{"formula": "otherwise H-covered Si(001)-2×1 with unrebonded SB steps", "case": "reaction C2H2(g) → C2H2* (addition to dangling bonds; one C atom bonds to each site) at two neighbouring atoms of a step's edge (bare Si and bare Si), 4.73 nm² cell", "xc": "RPBE//r2SCAN+rVV10", "remark": "r2SCAN+rVV10 missed its lab check on barriers; a spin crossing wasn't calculated", "activation barrier (from the adsorbed state) [eV]": -0.03, "transition-state energy (relative to the separated reactants) [eV]": -0.35, "reverse barrier [eV]": 2.33, "overall barrier (largest rise from any state to a later one) [eV]": 0.00}
{"formula": "bare Mo(110) vs. amorphous Si3N4, NH2 and NH densities 4.3 and 4.3 nm⁻²", "case": "initial uptake of dicarbonyl(methylcyclopentadienyl)(nitrosyl)molybdenum with no inhibitor, precursor at 10 Pa", "xc": "transition-state theory on r2SCAN+rVV10 (no better than guessing on published processes)", "remark": "this method missed its lab check on sticking probabilities; first steps on ideal surfaces, not a film's selectivity; one patch of a glass that a learned potential made; the slab has a lower form; this approach missed its lab check on selectivity; uptake on Mo(110) may be too high", "log10 of the uptake rate on Mo(110) over that on Si3N4 (150 °C)": 11.4, "log10 of the uptake rate on Mo(110) over that on Si3N4 (250 °C)": 10.3, "log10 of the uptake rate on Mo(110) over that on Si3N4 (350 °C)": 9.5}
{"formula": "rhodium aluminide (RhAl)", "sg": "Pm-3m, No. 221", "case": "Pd on Rh's site at the antiphase boundary on (110), with a shift of 1/2[1-11], after sliding sideways from the ideal structure", "xc": "PBEsol on r2SCAN geometries", "remark": "not checked against measurements", "segregation energy (on the site nearest the fault plane, negative if bound) [eV]": -0.668}
{"formula": "amorphous SiO2 with 4.1 OH per nm²", "case": "reaction [C2H2N3]* + HfCp(NMe2)3 → NMe2* + [C2H2N3]Hf(C5H5)(NMe2)2 (HfCp(NMe2)3 = (cyclopentadienyl)tris(dimethylamido)hafnium) at a full inhibitor layer of 1,2,4-triazole (bound by triazole + OH* → C2H2N3* + H2O; 3.4 per nm²), less one molecule per cell,, 1.45 nm² cell", "xc": "HSE06-D3(BJ)//r2SCAN+rVV10", "remark": "not checked against measurements; one patch of a glass that a learned potential made; the slab has a lower form", "reaction energy (from the separated reactants to the separated products) [eV]": -0.71}